Simulation summary

| Crystal | Symmetry | Method | Remark | net spin moment [μ_B/atom] |
|---|---|---|---|---|
| ThO2 | #225 | r2SCAN+rVV10 | - | 0.00 |
| CsPb3Bi | #107 | r2SCAN | - | 0.00 |
| ABW-type CsFeSiO4 | - | r2SCAN | - | 0.00 |
| GaPSe2S2 | #5 | HSEsol | - | 0.00 |
| Bi5In2O12 | #12 | r2SCAN | the magnetic order is undecided | 0.05 |
| La5PdSe4 | #139 | r2SCAN+rVV10 | - | 0.00 |
| Fe3Co4Ge | #166 | r2SCAN | - | 1.99 |
| Cd4GeS6 | Cc | r2SCAN | - | 0.00 |
| Ti3PtC | #63 | r2SCAN | - | 0.00 |
| LaY2Pd | #62 | r2SCAN | - | 0.22 |
| Cs2Hf(BO3)2 | #166 | r2SCAN | - | 0.00 |
| CeSCl | #61 | HSE06+D3 | the magnetic order is undecided | 0.33 |
| Zn2BeO3 | #44 | r2SCAN | - | 0.00 |
| RbTl2Sn2 | #139 | r2SCAN+rVV10 | - | 0.00 |
| BaLaCu10 | #47 | PBEsol | - | 0.00 |
| Ag2CdSnTe3S | Cm | HSE06 | - | 0.00 |
| Ta7Mo5 | #123 | r2SCAN | - | 0.00 |
| monoclinic ZrO2 | - | r2SCAN | - | 0.00 |
| ZnHfO3 | R-3 | PBE0 | - | 0.00 |
| La2Au | Pnma | r2SCAN | - | 0.00 |
| TmAl3C3 | P63/mmc | HSE06 | 4f moments left out | 0.00 |
| OsB | #187 | r2SCAN | - | 0.00 |
| Bi3AsSe2 | #15 | r2SCAN+rVV10 | - | 0.00 |
| Mg2AlCr3S8 | #166 | r2SCAN | - | 0.00 |
| YCu2Si2 | #139 | r2SCAN+rVV10 | - | 0.00 |
| CuCdAlS3 | #8 | r2SCAN | - | 0.00 |
| SrCa2Si2As4 | #15 | r2SCAN | - | 0.00 |
| soda niter (NaNO3) | - | r2SCAN | - | 0.00 |
| Si(SeO4)2 | #15 | r2SCAN+rVV10 | - | 0.00 |
| Ba4RhO6 | #139 | r2SCAN | the magnetic order is undecided | 0.10 |
| MoPd7 | #225 | r2SCAN | - | 0.17 |
| LaSiO | #129 | r2SCAN | - | 0.00 |